Computed values

F-covered amorphous SiO2 (4.1 F atoms/nm²), ligand transfer F* + Al(CH3)3 → CH3* + AlF(CH3)2, which hands CH3 to a top Si atom (originally bonded to 3 O and 1 F), surface area of 1.45 nm² per cell; ωB97M-V//r2SCAN+rVV10 with a CCSD(T) cluster correction (remark: not checked against measurements; one patch of a glass that a learned potential made); adsorption energy E_ads prior to reaction, with negative values for exothermic adsorption -0.62 eV; E_rxn, isolated reactants to isolated products -0.69 eV; reaction energy from the separated reactants to the adsorbed products, before desorption -1.36 eV; product desorption energy 0.67 eV